MoRuNiSi3 (R3m) was studied in MACE-MPA-0 (machine-learned potential), where its volume per atom equals 15 Å3/atom.

Cd2Ge2PAs3 (C2) was studied in HSE06, where its volume per atom equals 25 Å3/atom.

HfTi2V2N5 (I4/mmm) was studied in MACE-MPA-0 (machine-learned potential), where its volume per atom equals 10 Å3/atom.

Within PBEsol, LaAu4AgGa2 (R-3m) is found to have a volume per atom of 19 Å3/atom.

Within r2SCAN-L, KLaZr2O6 (C2/m) is found to have a volume per atom of 19 Å3/atom.

CoPt3Cu5 (Fmm2) was studied in MACE-MPA-0 (machine-learned potential), where its volume per atom equals 13 Å3/atom.

Zn2ZrTiSn2O10 (Cm) was studied in rigid-ion Morse (force field), where its volume per atom equals 13 Å3/atom.

Within PET-OMat-S (machine-learned potential), Ag5Sn (C2/m) is found to have a volume per atom of 19 Å3/atom.

Nb4GeC2Sb (P-6m2) was studied in PET-OMAD-S (machine-learned potential), where its volume per atom equals 15 Å3/atom.

Within HSEsol, MoCrAs3P (Cm) is found to have a volume per atom of 15 Å3/atom.

Within AM05, LaCN2F (P21/m) is found to have a volume per atom of 13 Å3/atom.

Pt2Au (I4/mmm) was studied in EAM (force field), where its volume per atom equals 16 Å3/atom.

Within r²SCAN, Ti6CuAlGa (P-6) is found to have a volume per atom of 16 Å3/atom.

RhZnSb (F-43m) was studied in PBEsol, where its volume per atom equals 18 Å3/atom.

Fe3Ni5 (Cmmm) was studied in HSE06, where its volume per atom equals 11 Å3/atom.

Within optPBE-vdW, ordered Cd0.5Zn0.5Se (Pmn21) is found to have a volume per atom of 27 Å3/atom.